crystal  space group  case  theory  adsorption energy of whole NH3 in r2SCAN [eV]
trigonal As3Ga2SrY  P3m1  (11-20) facet  DFT-r2SCAN  -1.11